evGW0@r2SCAN gives MgHg2Te3 [Imm2] a theoretical E_g (direct) of 1.108 eV.

MN15 gives HfNH [No. 216] a theoretical E_g (direct) of 4.824 eV.

r2SCAN+D4 predicts that Cs3ClI2 [No. 164] has a theoretical E_g (direct) of 4.506 eV.

WC predicts that CdBe2S2Se [No. 44] has a theoretical E_g (direct) of 1.642 eV.

r2SCAN+rVV10 predicts that MoS2 [No. 187] has a theoretical E_g (direct) of 1.791 eV.

DFT (LDA) gives PF5 [No. 194] (under 1.5 GPa pressure) a theoretical E_g (direct) of 7.307 eV.

DFT-HSE06 gives RbAuC2 [No. 123] (uniaxial strain ∥ [001]: -4.5%, transverse dimensions constant) a theoretical E_g (direct) of 2.647 eV.

DFT-HSE06 predicts that Rb2Pt3Se4 [No. 69] has a theoretical E_g (direct) of 2.198 eV and a hole conductivity effective mass (directional harmonic mean) of 0.843 m_e.